Simulation summary

With DFT (r2SCAN), we obtain for silver sulfobromide (Ag3SBr) (No. 155) a magnetic moment of 0.00 μB/atom.
Calculations on the (101) surface of AlPtSr (No. 62) with DFT (r2SCAN) yield a surface energy of 0.62 J/m2.
With DFT (r2SCAN), we obtain for CaFe2O4-type monocalcium gallate a magnetic moment of 0.00 μB/atom.
With VASP (PBEsol), we obtain for GaP incorporating 50% InP and 10^18.9 magnesium atoms per cm³, grown at 1000 °C with anion share 0.8 under a hydrogen pressure of 10^−2 bar and subsequently heat-treated at 500 °C (remark: in holes, at the solubility limit) a log10 of the doping limit per cm³ of 19.19.
Calculations on GeHMe(CF)(OMe), 250 °C with B3LYP-D3(BJ) yield a saddle energy on oxide of 0.44 eV and a reaction energy on oxide of -0.29 eV.
Calculations on the (10-10) surface of AlBaGe (No. 187) with r2SCAN+rVV10 yield a surface energy of 0.94 J/m2.
With PBEsol against the same mixture, we obtain for Y8N7 (No. 225) (compare: mixture) an energy in PBEsol above the mixture of its competing phases of 2 meV per atom.
With r2SCAN+D4, we obtain for CdI2-type zirconium(IV) telluride a volume of 31.5 Å³/atom.